When 1L-Ga2S3 (α-In2Se3 type) (in a form with both metals fourfold, on the polar form's lattice) is calculated with r2SCAN+rVV10 (remark: not checked against measurements), the energy relative to the polar form is 92.14 meV per 5-atom cell. We ran r2SCAN on an α-In2Se3-type monolayer of AlInSeTe2 (Te-Al-Se-In-Te from the bottom) (the polar form is the one with its fourfold metal below, in a form with the polarity reversed, on its own relaxed lattice) (remark: not checked against measurements) and found that its energy relative to the polar form is 285.21 meV per 5-atom cell. When an α-In2Se3-type monolayer of In2SSe2 (S-In-Se-In-Se from the bottom) (the polar form is the one with its fourfold metal below, lowest form kept from a search in a 1×1 cell, on the polar form's lattice, space group P1) is calculated with r2SCAN+rVV10 (remark: not checked against measurements; only roughly relaxed, and may have returned to the polar or another known form), the energy relative to the polar form is -25.00 meV per 5-atom cell, the magnitude of the electrostatic potential step across it is 0.14 V and the thickness between its outer atomic planes is 6.28 Å. We ran LDA on an α-In2Se3-type monolayer of AlInSe2Te (Se-Al-Te-In-Se from the bottom) (the polar form is the one with its fourfold metal below, in a form that is polar, but stacked as AbBaC, on its own relaxed lattice) (remark: not checked against measurements; rough, as the gap is nearly or fully closed; the gap closes away from the polar form, so it's sensitive to the k-mesh; the polar form is unstable) and found that its energy relative to the polar form is -14.84 meV per 5-atom cell. When an α-In2Se3-structured AlGaS2Se monolayer ordered S-Al-Se-Ga-S from its bottom face (polar form = fourfold metal below, reversed form = fourfold metal above, evaluated at the polar form's lattice) is calculated with r2SCAN (remark: not checked against measurements), the energy relative to the polar form is -347.00 meV per 5-atom cell and the electrostatic potential step (vacuum above minus below) is 1.818 V. We ran LDA on an α-In2Se3-type monolayer of Ga2O3 (in a form with sixfold metals and the middle anion centred (AbCaB), on its own relaxed lattice) (remark: not checked against measurements) and found that its energy relative to the polar form is 31.91 meV per 5-atom cell. We ran r2SCAN+rVV10 on an α-In2Se3-type monolayer of Al2S2Se (S-Al-Se-Al-S from the bottom) (lowest form kept from a search in a 2×2 cell, on the polar form's lattice, space group Pmn21) (remark: not checked against measurements; only roughly relaxed, and may have returned to the polar or another known form) and found that its energy relative to the polar form is -115.00 meV per 5-atom cell, its magnitude of the electrostatic potential step across it is 0.00 V and its thickness between its outer atomic planes is 6.99 Å. We ran r2SCAN on α-In2Se3-type monolayer Ga2SSe2 (Se-Ga-S-Ga-Se, bottom to top) (in a form that is polar, but stacked as AbBaC, on the polar form's lattice) (remark: not checked against measurements) and found that its energy relative to the polar form is 11.57 meV per 5-atom cell. We ran r2SCAN+rVV10 on 1L AlInTe3 (α-In2Se3 prototype, bottom→top Te-Al-Te-In-Te) (polar form = fourfold metal below, reversed form = fourfold metal above, evaluated at the polar form's lattice) (remark: not checked against measurements) and found that its energy relative to the polar form is 71.00 meV per 5-atom cell and its electrostatic potential step (vacuum above minus below) is 1.179 V. When monolayer α-In2Se3-type Ga2SeTe2 whose planes run Se, Ga, Te, Ga, Te from the bottom (polar form = fourfold metal below, reversed form = fourfold metal above, evaluated at the polar form's lattice) is calculated with r2SCAN+rVV10 (remark: not checked against measurements; the gap closes away from the polar form, so it's sensitive to the k-mesh; the polar form is unstable), the energy relative to the polar form is 29.70 meV per 5-atom cell. We ran r2SCAN+rVV10 on an α-In2Se3-type monolayer of Ga2Se2Te (Se-Ga-Se-Ga-Te from the bottom) (centred-middle-anion AbCaB stacking, both metals sixfold, clamped to the polar lattice, referenced to the polar form with its fourfold metal below) (remark: not checked against measurements; the gap closes away from the polar form, so it's sensitive to the k-mesh) and found that its energy relative to the polar form is 528.02 meV per 5-atom cell. We ran PBEsol on an α-In2Se3-type monolayer of In2Te3 (in a form with sixfold metals and the middle anion off-centre, on its own relaxed lattice) (remark: not checked against measurements; the gap closes away from the polar form, so it's sensitive to the k-mesh) and found that its energy relative to the polar form is 1.53 meV per 5-atom cell. We ran r2SCAN on an α-In2Se3-type monolayer of AlInS3 (S-Al-S-In-S from the bottom) (the polar form is the one with its fourfold metal below, in a form that is polar, but stacked as AbBaC, on the polar form's lattice) (remark: not checked against measurements) and found that its energy relative to the polar form is -5.21 meV per 5-atom cell. When an α-In2Se3-structured GaInSeTe2 monolayer ordered Te-Ga-Se-In-Te from its bottom face (polar form taken as the one with the 4-coordinated metal below, here a different polar stacking, AbBaC, at that form's lattice constant) is calculated with LDA (remark: not checked against measurements; the gap closes away from the polar form, so it's sensitive to the k-mesh), the energy relative to the polar form is 24.51 meV per 5-atom cell. We ran LDA on an α-In2Se3-structured AlGaSeTe2 monolayer ordered Te-Al-Se-Ga-Te from its bottom face (polar form taken as the one with the 4-coordinated metal below, here a different polar stacking, AbBaC, at that form's lattice constant) (remark: not checked against measurements; the gap closes away from the polar form, so it's sensitive to the k-mesh; the polar form is unstable) and found that its energy relative to the polar form is 13.73 meV per 5-atom cell. When an α-In2Se3-type monolayer of In2S2Se (S-In-S-In-Se from the bottom) (the polar form is the one with its fourfold metal below, in a form with sixfold metals and the middle anion off-centre, on the polar form's lattice) is calculated with r2SCAN (remark: not checked against measurements), the energy relative to the polar form is 53.79 meV per 5-atom cell.